First-principles data

wurtzite GaN [P6_3mc], complex of an indium dopant on a gallium site and a vacant gallium site, charge -1, spin 1, about Cs symmetry, nucleus: Ga with 4 N at 1.92 to 1.95 Å, 1.92 Å from the atom with the most spin, mean of 2 alike
functional: HSE06
remark: the isotropic part lacks core polarization
principal ⁶⁹Ga hyperfine value (smallest in size): -50.2 MHz
principal ⁶⁹Ga hyperfine value (middle in size): -51.5 MHz
principal ⁶⁹Ga hyperfine value (largest in size): -51.9 MHz

clean diamond C(100)(2×1), symmetric-dimer reconstruction, C atom (in C2H5O; bonded to 2 H, O and C) of reacted EtOH (split into C2H5O (on C) and H (on C)), areal coverage of 0.99 per square nanometer
functional: r²SCAN ΔSCF on r²SCAN+rVV10 geometries
remark: other products may be lower
core-level C 1s binding energy (from the vacuum level of the adsorbate-free surface, calibrated to one measured line): 291.64 eV
core-level C 1s binding-energy shift (relative to the substrate's own line): 0.69 eV
initial-state part of the C 1s shift (relative to the substrate's own line): -0.36 eV
final-state (screening) part of the C 1s shift (relative to the substrate's own line): 1.05 eV